{"compound": "Mo3Al", "space_group": "Pm-3n", "system": "randomly placed Al atoms on Mo sites, 3.1 per 100 lattice sites, or 4% of the Mo sites", "method": "PBEsol", "typical distance from Al to the nearest Al [Å]": 4.23, "typical distance from Al to the nearest Mo [Å]": 2.73, "typical distance from Mo to the nearest Mo [Å]": 2.45}
{"compound": "IrAl", "space_group": "Pm-3m", "system": "antisite disorder, long-range order parameter 0.75, where 1 is ordered and 0 random", "method": "PBEsol", "remark": "a cell changed shape, which a film might not allow", "typical distance from Al to the nearest Al [Å]": 2.71, "typical distance from Al to the nearest Ir [Å]": 2.52, "typical distance from Ir to the nearest Ir [Å]": 2.78}
{"compound": "NiAl", "space_group": "Pm-3m", "system": "randomly placed Al vacancies, 6.1 per 100 lattice sites, or 12% of the Al sites", "method": "PBEsol", "typical distance from Al to the nearest Al [Å]": 2.80, "typical distance from Al to the nearest Ni [Å]": 2.43, "typical distance from Ni to the nearest Ni [Å]": 2.76}
{"compound": "cubic PdAl", "space_group": "P213", "system": "anti-site disordering, S_LRO = 0.00, versus 1 for the ordered crystal and 0 for random site occupancy", "method": "PBEsol", "remark": "the lattice partly rebuilt itself on relaxing; a cell changed shape, which a film might not allow", "typical distance from Al to the nearest Al [Å]": 2.75, "typical distance from Al to the nearest Pd [Å]": 2.48, "typical distance from Pd to the nearest Pd [Å]": 2.77}